DFT results

| crystal | symmetry | method | volume-normalised absorption cross-section of a small spherical particle in water over 400–700 nm [μm²/μm³] | volume-normalised absorption cross-section of a small spherical particle in water over 700–1350 nm [μm²/μm³] |
|---|---|---|---|---|
| Sc8Se | P-62m | r2SCAN meta-GGA | 20 | 5.0 |
| orthorhombic CaYNi4In2 | Pmm2, orthorhombic | r2SCAN meta-GGA | 20 | 5.8 |
| monoclinic CuIn2Se4 | C2/m, monoclinic | r2SCAN+rVV10 | 9.0 | 8.6 |
| Rh3Zn2Ga | P-3m1 | r2SCAN meta-GGA | 18 | 8.2 |
| rhombohedral La3Pd7Ag2 | R-3m, rhombohedral | r2SCAN meta-GGA | 15 | 5.0 |
| LaIr2GaP | P4/nmm | r2SCAN meta-GGA | 14 | 7.8 |
| tetragonal LaCu2AlGe | P4/nmm, tetragonal | r2SCAN meta-GGA | 18 | 8.3 |
| Sc4GeS2 | Cmcm | r2SCAN meta-GGA | 19 | 9.1 |
| zeta phase FeZn13 | - | r2SCAN meta-GGA | 7.8 | 3.0 |
| A15 W3Si | Pm-3n | r2SCAN meta-GGA | 8.2 | 5.6 |
| cubic Ir3Sn7 | Im-3m, cubic | r2SCAN meta-GGA | 7.2 | 2.9 |
| monoclinic Pd3PtBi4 | Cm, monoclinic | r2SCAN meta-GGA | 13 | 3.9 |